Simulation summary

According to spline MEAM (force field), 2H-Si (biaxial ε<sub>∥</sub> = +0.5%, (10-10) plane) has an elastic strain energy of 0.674 meV per atom and a direction-averaged in-plane stress σ<sub>ip</sub> (positive for tension) of 1.085 GPa.